Calculated properties

Compound, Case, Theory, Minimum Mo–Mo bond length [Å], max. Mo-Mo bond distance [Å], Shortest Mo–C bond length to the adsorbate [Å], max. Mo-C bond length (substrate-adsorbate) [Å]
adsorbate-free Mo(110), "surface Mo atom (bonded to 10 Mo, and to 2 C of the adsorbate; 0.2 Å above the adsorbate-free surface's top heavy atom; one of 2 alike) beside intact adsorbed tricarbonyl(1,3-cyclohexadiene)ruthenium, surface coverage 0.89 nm⁻²", r2SCAN+rVV10, 2.72, 3.25, 2.19, 2.32